Q: What does r2SCAN give for Mn3Pd4Sn (No. 139)?
A: The (ρλ)_max (worst transport axis) is 27.5 ×10⁻¹⁶ Ω m² and the current spin polarization is 27 %.

Task: estimate the r2SCAN result for CuAgAu3 (No. 12).
Answer: (ρλ)_max (worst transport axis) 11.5 ×10⁻¹⁶ Ω m²